Computed values

monoclinic Y8NiAg2 [C2/m, monoclinic] by r2SCAN → minimum yttrium–silver bond distance d_min 2.87 Å, minimum yttrium–nickel bond distance d_min 2.88 Å
monoclinic KBaPdF6 [Cm, monoclinic] by HSE06 → largest unsigned sphere-projected magnetic moment among palladium sites 0.61 μB, largest unsigned sphere-projected magnetic moment among fluorine sites 0.13 μB
trigonal CsNaAsH [P3m1, trigonal] by r2SCAN → Eg (r2SCAN, no SOC) 1.36 eV
MoNiPd [Imm2] by r2SCAN → interband contribution to ε2 at 3 eV 27, interband contribution to ε2 at 5 eV 8.9
TaRu2Pt [P4/mmm] by r2SCAN → ⟨q_Bader⟩(Ta) 1.58 e, ⟨q_Bader⟩(Ru) -0.28 e, ⟨q_Bader⟩(Pt) -1.02 e
V12FeCo3 [Pmmm] by r2SCAN → ⟨q_Bader⟩(V) 0.53 e, ⟨q_Bader⟩(Fe) -1.49 e, ⟨q_Bader⟩(Co) -1.62 e
triclinic SeF [P1, triclinic] by r2SCAN + spin-orbit coupling → VB spin splitting 180 meV, SOC-induced conduction-band spin splitting 7 meV, spin-splitting coefficient αCB 0.15 eV Å
KNpO2(NO3)3 [C2/c] by r2SCAN → elastic shear modulus 4.6 GPa, elastic modulus 12.6 GPa, Poisson's ratio (μ) 0.36, crystal density 3.59 g/cc, bulk modulus 13.7 GPa, universal anisotropy index (5G_V/GR + KV/KR − 6) 2.4
Cs2NpO2S2 [C2/m] by HSE06 → calculated bandgap 2.16 eV
monoclinic Mg2Ag2In [C2/c, monoclinic] by r2SCAN → occupation n_4d per Ag atom 9.8, silver 4d band centre (filled states only, Fermi level at zero) -5.32 eV, occupation n_5s per In atom 1.5, indium 5s band centre (filled states only, Fermi level at zero) -5.97 eV, occupation n_5p per In atom 3.4, indium 5p band centre (filled states only, Fermi level at zero) -2.81 eV
orthorhombic Cu2MnTe4 [Imma, orthorhombic] by HSE06 → calculated bandgap 0.00 eV
tetragonal Sr2ZrIrO6 [I4/m, tetragonal] by r2SCAN → L* (CIELAB colour) 45, a* coordinate in CIELAB color space -2, CIELAB b* -6, chroma (C*ab) 7